DFT results

Q: What does r2SCAN+rVV10//rev-vdW-DF2 give for the reaction MoO2Cl2* → MoOCl2* + O* on Mo(321) precovered with 5.4 Si per nm² (1.11 nm² cell) (remark: the same calculation in rev-vdW-DF2 missed its lab check on clean surfaces' barriers; it may split as it lands)?
A: The activation energy from the adsorbed reactant is 0.42 eV.

Q: What does rev-vdW-DF2 give for Ir(C₂H₄)* → Ir* + C₂H₄* on Ir(111) with 5.8 preadsorbed N atoms per nm² (slab area 1.03 × 10⁻¹⁴ cm² per cell) (remark: this method missed its lab check on clean surfaces' barriers; the surface itself rearranges; only an estimate, as no saddle converged)?
A: The activation energy from the adsorbed reactant is 2.08 eV and the activation barrier for the back reaction starting from separately adsorbed products is 1.54 eV.

Task: estimate the RPBE//rev-vdW-DF2 result for SiHF₃* → SiHF₂* + F* on Rh(100) (remark: it probably has a faster way to split; DFT didn't follow the whole path; the reactant is unbound in this method, so this means little).
Answer: activation energy from the adsorbed reactant 1.08 eV